First-principles data

We ran hybrid DFT (HSE06) on the (F_O–Zn_Sn) defect complex in tetragonal rutile SnO2 (most stable geometry for each charge state) (remark: not checked against measurements) and found that its change in formation energy at a hydrostatic volume change of -1.5% (charge -1, Fermi level at the valence band top) is 36 meV, its change in formation energy at a hydrostatic volume change of +1.5% (charge -1, Fermi level at the valence band top) is -44 meV, its change in formation energy at -2% biaxial strain in the (001) plane (charge -1, Fermi level at the valence band top) is 72 meV, its change in formation energy at +2% biaxial strain in the (001) plane (charge -1, Fermi level at the valence band top) is -118 meV, its change in formation energy at -1% strain under uniaxial stress along [100] (charge -1, Fermi level at the valence band top) is 10 meV and its change in formation energy at +1% strain under uniaxial stress along [100] (charge -1, Fermi level at the valence band top) is -9 meV.